First-principles data

With r2SCAN meta-GGA, we obtain for Ba2ReO5 (space group Pnma) a number of electrons in occupied 5p states per Ba atom of 5.9, an occupied Ba 5p band centre relative to the VBM of -13.16 eV, a number of electrons in occupied 5d states per Re atom of 4.0, an occupied Re 5d band centre relative to the VBM of -6.36 eV, a number of electrons in occupied 2p states per O atom of 5.0 and an occupied O 2p band centre relative to the VBM of -4.60 eV. Calculations on the Rh-Pt-Zn compound Rh₃Pt₃Zn₂ (space group Pmmm) with r2SCAN meta-GGA yield a number of electrons in occupied 4d states per Rh atom of 8.4, an occupied Rh 4d band centre relative to EF of -2.44 eV, a number of electrons in occupied 5d states per Pt atom of 9.0, an occupied Pt 5d band centre relative to EF of -3.54 eV, a number of electrons in occupied 3d states per Zn atom of 10 and an occupied Zn 3d band centre relative to EF of -7.19 eV. With r2SCAN+rVV10, we obtain for CsLa₃CCl₆ (space group C2/m) a number of electrons in occupied 5p states per Cs atom of 6.0, an occupied Cs 5p band centre relative to the VBM of -10.59 eV, a number of electrons in occupied 5d states per La atom of 1.7, an occupied La 5d band centre relative to the VBM of -4.17 eV, a number of electrons in occupied 4f states per La atom of 0.2 and an occupied La 4f band centre relative to the VBM of -3.93 eV. Calculations on the K-Pb-Bi compound K₂PbBi₂ (space group C2/m) with r2SCAN+rVV10 yield a number of electrons in occupied 3p states per K atom of 6.0, an occupied K 3p band centre relative to the VBM of -15.07 eV, a number of electrons in occupied 6s states per Pb atom of 1.8, an occupied Pb 6s band centre relative to the VBM of -8.34 eV, a number of electrons in occupied 6p states per Pb atom of 2.4 and an occupied Pb 6p band centre relative to the VBM of -2.26 eV. Calculations on the rubidium actinium niobium oxide Rb₃AcNb₂O₈ (space group P3̄m1) with r2SCAN meta-GGA yield a number of electrons in occupied 4p states per Rb atom of 5.9, an occupied Rb 4p band centre relative to the VBM of -8.93 eV, a number of electrons in occupied 6d states per Ac atom of 1.1, an occupied Ac 6d band centre relative to the VBM of -2.06 eV, a number of electrons in occupied 5f states per Ac atom of 0.5 and an occupied Ac 5f band centre relative to the VBM of -1.41 eV. With r2SCAN meta-GGA, we obtain for the lead europium bismuth oxide Pb₄Eu₃BiO₁₄ (space group R3̄m) a number of electrons in occupied 6s states per Pb atom of 0.9, an occupied Pb 6s band centre relative to the VBM of -7.19 eV, a number of electrons in occupied 6p states per Pb atom of 0.9, an occupied Pb 6p band centre relative to the VBM of -3.65 eV, a number of electrons in occupied 5d states per Eu atom of 1.0 and an occupied Eu 5d band centre relative to the VBM of -2.77 eV. Calculations on the rubidium chromium sulfide Rb₄CrS₄ (space group P4₂/nmc) with r2SCAN+rVV10 yield a number of electrons in occupied 4p states per Rb atom of 6.0, an occupied Rb 4p band centre relative to the VBM of -11.06 eV, a number of electrons in occupied 3d states per Cr atom of 4.8, an occupied Cr 3d band centre relative to the VBM of -2.54 eV, a number of electrons in occupied 3p states per S atom of 5.0 and an occupied S 3p band centre relative to the VBM of -2.04 eV. With r2SCAN meta-GGA, we obtain for the La-Y-Mg compound La₂YMg (space group P4mm) a number of electrons in occupied 5d states per La atom of 2.4, an occupied La 5d band centre relative to EF of -0.94 eV, a number of electrons in occupied 4f states per La atom of 0.1, an occupied La 4f band centre relative to EF of -0.61 eV, a number of electrons in occupied 4d states per Y atom of 2.1 and an occupied Y 4d band centre relative to EF of -0.96 eV. Calculations on BaMg2Pb2 (space group P4/nmm) with r2SCAN meta-GGA yield a number of electrons in occupied 5p states per Ba atom of 6.0, an occupied Ba 5p band centre relative to EF of -14.18 eV, a number of electrons in occupied 6s states per Pb atom of 1.8, an occupied Pb 6s band centre relative to EF of -8.66 eV, a number of electrons in occupied 6p states per Pb atom of 3.9 and an occupied Pb 6p band centre relative to EF of -1.92 eV. With r2SCAN meta-GGA, we obtain for Sc2CoAl4Si2 (space group I4/mmm) a number of electrons in occupied 3d states per Sc atom of 2.0, an occupied Sc 3d band centre relative to EF of -2.20 eV, a number of electrons in occupied 3d states per Co atom of 8.2, an occupied Co 3d band centre relative to EF of -2.08 eV, a number of electrons in occupied 3p states per Al atom of 2.2 and an occupied Al 3p band centre relative to EF of -4.29 eV. Calculations on K₂C₂O₄·H₂O (space group C2/c) with r2SCAN meta-GGA yield a number of electrons in occupied 3p states per K atom of 6.0, an occupied K 3p band centre relative to the VBM of -11.50 eV, a number of electrons in occupied 1s states per H atom of 0.4, an occupied H 1s band centre relative to the VBM of -7.09 eV, a number of electrons in occupied 2p states per C atom of 1.9 and an occupied C 2p band centre relative to the VBM of -6.12 eV. Calculations on the Ca-Pt-Cu compound CaPt₂Cu₃ (space group P6/mmm) with r2SCAN meta-GGA yield a number of electrons in occupied 5d states per Pt atom of 9.3, an occupied Pt 5d band centre relative to EF of -2.88 eV, a number of electrons in occupied 3d states per Cu atom of 9.8 and an occupied Cu 3d band centre relative to EF of -2.64 eV. With r2SCAN meta-GGA, we obtain for Fr2TlF5 (space group P4/mmm) a number of electrons in occupied 6s states per Tl atom of 0.7, an occupied Tl 6s band centre relative to the VBM of -4.58 eV, a number of electrons in occupied 6p states per Tl atom of 0.6, an occupied Tl 6p band centre relative to the VBM of -2.80 eV, a number of electrons in occupied 2p states per F atom of 5.7 and an occupied F 2p band centre relative to the VBM of -1.28 eV. With r2SCAN+rVV10, we obtain for Ba₂PdAsH (space group P2₁/m) a number of electrons in occupied 5p states per Ba atom of 6.0, an occupied Ba 5p band centre relative to the VBM of -13.93 eV, a number of electrons in occupied 4d states per Pd atom of 9.6, an occupied Pd 4d band centre relative to the VBM of -2.89 eV, a number of electrons in occupied 4s states per As atom of 1.8 and an occupied As 4s band centre relative to the VBM of -10.12 eV. With r2SCAN meta-GGA, we obtain for the sodium thallium tungsten oxide NaTl₃W₂O₈ (space group P3̄m1) a number of electrons in occupied 6s states per Tl atom of 1.9, an occupied Tl 6s band centre relative to the VBM of -2.66 eV, a number of electrons in occupied 6p states per Tl atom of 0.5, an occupied Tl 6p band centre relative to the VBM of -2.98 eV, a number of electrons in occupied 5d states per W atom of 3.2 and an occupied W 5d band centre relative to the VBM of -3.96 eV. Calculations on Fe₆Ge₂P (space group P6̄2m) with r2SCAN meta-GGA yield a number of electrons in occupied 3p states per P atom of 3.7 and an occupied P 3p band centre relative to EF of -6.40 eV. With r2SCAN meta-GGA, we obtain for HfNbB3 (space group Cmcm) a number of electrons in occupied 5d states per Hf atom of 3.0, an occupied Hf 5d band centre relative to EF of -4.21 eV, a number of electrons in occupied 4d states per Nb atom of 4.1, an occupied Nb 4d band centre relative to EF of -3.07 eV, a number of electrons in occupied 2p states per B atom of 2.5 and an occupied B 2p band centre relative to EF of -4.89 eV. With r2SCAN meta-GGA, we obtain for the strontium aluminum silicide Sr₃Al₂Si₂ (space group Immm) a number of electrons in occupied 3p states per Al atom of 2.6, an occupied Al 3p band centre relative to EF of -2.62 eV, a number of electrons in occupied 3p states per Si atom of 3.8 and an occupied Si 3p band centre relative to EF of -2.07 eV. Calculations on the plutonium manganese ruthenium silicide PuMnRuSi₂ (space group I4̄m2) with r2SCAN meta-GGA yield a number of electrons in occupied 4d states per Ru atom of 7.5, an occupied Ru 4d band centre relative to EF of -2.52 eV, a number of electrons in occupied 3p states per Si atom of 2.8 and an occupied Si 3p band centre relative to EF of -3.30 eV. With r2SCAN+rVV10, we obtain for C10H21NO7Zn (space group P-1) a number of electrons in occupied 2p states per N atom of 3.5, an occupied N 2p band centre relative to the VBM of -4.48 eV, a number of electrons in occupied 1s states per H atom of 0.6, an occupied H 1s band centre relative to the VBM of -4.96 eV, a number of electrons in occupied 3d states per Zn atom of 10 and an occupied Zn 3d band centre relative to the VBM of -4.15 eV. Calculations on the Sr-In-Sn compound Sr₂In₅Sn₄ (space group C2/m) with r2SCAN meta-GGA yield a number of electrons in occupied 5p states per Sn atom of 2.8 and an occupied Sn 5p band centre relative to EF of -2.50 eV. Calculations on the potassium phosphide K₃P₁₁ (space group Pbcn) with r2SCAN+rVV10 yield a number of electrons in occupied 3p states per K atom of 6.0, an occupied K 3p band centre relative to the VBM of -13.64 eV, a number of electrons in occupied 3p states per P atom of 3.5 and an occupied P 3p band centre relative to the VBM of -3.18 eV. Calculations on the lanthanum rhodium germanide La₃Rh₂Ge₄ (space group C2/m) with r2SCAN meta-GGA yield a number of electrons in occupied 4s states per Ge atom of 1.4, an occupied Ge 4s band centre relative to EF of -8.68 eV, a number of electrons in occupied 4p states per Ge atom of 2.7 and an occupied Ge 4p band centre relative to EF of -2.72 eV. With r2SCAN meta-GGA, we obtain for the titanium tungsten carbide TiWC₂ (space group R3̄m) a number of electrons in occupied 3d states per Ti atom of 2.7, an occupied Ti 3d band centre relative to EF of -4.17 eV, a number of electrons in occupied 5d states per W atom of 4.6, a number of electrons in occupied 2p states per C atom of 3.4 and an occupied C 2p band centre relative to EF of -4.80 eV.